Simulation summary

crystal; space group; system; theory; average nearest-neighbor outward relaxation at the defect site [Å]; greatest distance moved by any host atom [Å]
monoclinic ordered Sn₀.₅Ge₀.₅S₀.₂₅Se₀.₇₅; Pm; neutral selenium vacancy (site 4 of 6), 32 atoms per supercell; r²SCAN+rVV10; -0.382; 0.415